{"formula": "NiAs-type TiAs", "xc": "DFT-r2SCAN", "plasma energy ħω_p [eV]": 3.5, "root-mean-square Fermi velocity [×10⁶ m/s]": 0.32, "sum of the spin-up and spin-down DOS at the Fermi energy [per eV per atom]": 0.82, "electron–phonon mass-enhancement parameter λ": 0.33, "transport EPC parameter": 0.38, "phonon energy at which the cumulative transport electron-phonon coupling reaches half its total [meV]": 22}
{"formula": "ordered W0.5Mo0.5", "sg": "Cmmm, No. 65", "xc": "PBEsol+SOC", "plasma energy ħω_p [eV]": 7.8, "root-mean-square Fermi velocity [×10⁶ m/s]": 0.85, "logarithmic average phonon frequency ω_log [meV]": 21, "λ-weighted rms phonon frequency √⟨ω²⟩ [meV]": 23, "λ⟨ω²⟩ [meV²]": 180, "λ-weighted median phonon energy [meV]": 22}
{"formula": "ZrSnTe", "sg": "P4/nmm, No. 129", "xc": "DFT-r2SCAN", "plasma energy ħω_p [eV]": 2.2, "root-mean-square Fermi velocity [×10⁶ m/s]": 0.49, "logarithmic average phonon frequency ω_log [meV]": 15, "λ-weighted rms phonon frequency √⟨ω²⟩ [meV]": 17, "λ⟨ω²⟩ [meV²]": 33, "λ-weighted median phonon energy [meV]": 16}
{"formula": "Ta2Nb3Mo2", "sg": "R-3m", "xc": "DFT-r2SCAN", "a-axis plasma energy [eV]": 6.6, "ωp (E ∥ c) [eV]": 6.3}